Computed values

| compound | case | method | remark | result |
|---|---|---|---|---|
| bare Ru(0001) slab | reaction Hf(NMe2)4 → Hf(NMe2)3* + NMe2* (Hf(NMe2)4 = tetrakis(dimethylamido)hafnium) at a full inhibitor layer of benzenethiol (bound by PhSH → C6H5S* + ½ H2; 1.9 per nm²), 1.57 nm² cell | rev-vdW-DF2//r2SCAN+rVV10 | not checked against measurements; an unconfirmed saddle; the inhibitors move aside, over an unknown barrier | transition-state energy referenced to the reactants at infinite separation 1.23 eV; activation barrier relative to the adsorbed state 1.95 eV; transition-state energy difference between the inhibited and uninhibited surfaces (inhibited − uninhibited, each at its best site) 3.79 eV |
| bare Cu(111) | reaction TiI4 → TiI3* + I* at a full inhibitor layer of butanethiol (bound by BuSH → C4H9S* + ½ H2; 6.1 per nm²), less one molecule per cell,, 1.48 nm² cell | rev-vdW-DF2//r2SCAN+rVV10 | not checked against measurements; an inhibitor lifts off the surface, over an unknown barrier; from a constrained structure, not a true saddle; includes a rearrangement of the surface; other bonds change too; the inhibitors move aside, over an unknown barrier; the top may be a constrained point on the way into the layer | transition-state energy referenced to the reactants at infinite separation 1.33 eV; transition-state energy difference between the inhibited and uninhibited surfaces (inhibited − uninhibited, each at its best site) 3.41 eV |
| amorphous HfO$_2$ surface bearing 6.7 OH groups per nm² | reaction O-H* + Hf(NMe2)4 → O-Hf(NMe2)3* + HNMe2 (Hf(NMe2)4 = tetrakis(dimethylamido)hafnium) at a full inhibitor layer of 1-hexyne (bound by BuCCH + OH* → C6H9* + H2O; 5.0 per nm²), 1.19 nm² cell | rev-vdW-DF2//r2SCAN+rVV10 | not checked against measurements; from a constrained structure, not a true saddle; one patch of a glass that a learned potential made | transition-state energy referenced to the reactants at infinite separation 5.12 eV; activation barrier relative to the adsorbed state 5.81 eV; transition-state energy difference between the inhibited and uninhibited surfaces (inhibited − uninhibited, each at its best site) 6.79 eV |
| bare W(110) slab | reaction HfCl4 → HfCl3* + Cl* at a full inhibitor layer of (tert-butyl)(dimethylamino)dimethylsilane (bound by SiMe2(tBu)(NMe2) → SiC8H20N* + ½ H2; 2.0 per nm²), less one molecule per cell,, 1.48 nm² cell | optB88-vdW//r2SCAN+rVV10 | not checked against measurements | transition-state energy referenced to the reactants at infinite separation -2.55 eV; activation barrier relative to the adsorbed state 0.54 eV; transition-state energy difference between the inhibited and uninhibited surfaces (inhibited − uninhibited, each at its best site) -0.10 eV; ΔE, separated reactants → adsorbed products -2.60 eV |
| bare TiN(100) | reaction Ru(EtCp)(NC4H4) → C11H12NRu* + H* (by C-H scission, on the surface's metal atoms; Ru(EtCp)(NC4H4) = (ethylcyclopentadienyl)(pyrrolyl)ruthenium) at a full inhibitor layer of acetylacetone (enol) (bound by Hacac → C5H7O2* + ½ H2; 3.4 per nm²), 1.78 nm² cell | rev-vdW-DF2//r2SCAN+rVV10 | not checked against measurements; from a constrained structure, not a true saddle | transition-state energy referenced to the reactants at infinite separation 4.53 eV; transition-state energy difference between the inhibited and uninhibited surfaces (inhibited − uninhibited, each at its best site) 4.82 eV |